Calculated properties

K2RhO2F (space group P-3m1)
functional: PBEsol
formation energy: -1.61 eV/atom

platinum diselenide (space group Fd-3m)
functional: r2SCAN
lowest optical phonon at the zone centre (negative if imaginary): 73.05 cm⁻¹

RbLaIn2Cl6 (space group R3), +0.8% (10-10) biaxial strain
functional: PET-OMat-S (machine-learned potential)
energy relative to the unstrained cell: 0.145 meV/atom
mean in-plane stress, positive in tension: 0.077 GPa

V4SnN2Se (space group P-6m2)
functional: MS2
remark: doubtful: it includes the strain energy of another functional's geometry
formation energy: -0.74 eV/atom

CaCdSn3O8 (space group Cm), on the lattice of SrCaSn3O8
functional: r2SCAN
mean distance to the nearest neighbour: 2.111 Å
mean distance from the Cd site to its 6 nearest neighbours: 2.444 Å

Y4Te3SeS3 (space group C2)
functional: HSE06
computed band gap: 2.18 eV

Ti2ZnN MAX phase, +1% (0001) biaxial strain
functional: r2SCAN+rVV10
volume: 13.1 Å³/atom

InAl2P2Sb (space group P3m1)
functional: PET-OMAD-S (machine-learned potential)
lowest optical phonon at the zone centre (negative if imaginary): 58.40 cm⁻¹

TaPd2Al (space group P4/mmm), +2% biaxial strain in the (001) plane, other dimensions held
functional: MS0
density of states within about 0.2 eV of the Fermi level: 0.618 states/eV per atom
mean Fermi velocity: 5.347 10⁵ m/s
energy relative to the unstrained cell: 14.89 meV/atom
mean in-plane stress, positive in tension: 7.818 GPa

La2C2N4ClF (space group Pm)
functional: r2SCAN
static dielectric constant: 13.6

Li2TlI3 (space group P-4m2), external pressure of 4 GPa
functional: LDA
computed smallest direct gap: 3.141 eV

IrNiCu (space group I4mm), external pressure of 7.5 GPa
functional: r2SCAN+SOC
density of states within about 0.2 eV of the Fermi level: 1.206 states/eV per atom
mean Fermi velocity: 2.624 10⁵ m/s

BeMg3Se4 (space group I-42m), lattice fixed to that of BeMg3S4
functional: MS-B86bl
computed band gap: 3.30 eV

PbCdSe2 (space group P3m1)
functional: rVV10
volume: 29.6 Å³/atom

NaIn3P2Te2 (space group P-4m2)
functional: PBEsol
remark: without LO-TO splitting
highest zone-center phonon: 305 cm-1

Y2Ir2Cu (space group Immm)
functional: HSE06
volume: 19.5 Å³/atom